Crystal; Space group; Case; Theory; Result
K₂SnH₆; No. 225; -; r²SCAN; hole effective mass (harmonic mean over directions) 0.885 mₑ
ordered Cu₂HgSi₀.₅Ge₀.₅S₄; No. 6; -; HSE; avg. NN distance at the Hg site (4 neighbors) 2.565 Å
VTe2; P63mc; -; BEEF-vdW; ΔHf -0.28 eV/atom
ordered Hg₀.₅Cd₀.₅Se₀.₇₅Te₀.₂₅; No. 6; (100)-plane biaxial strain: +1.5%; HSE; computed smallest direct gap 0.299 eV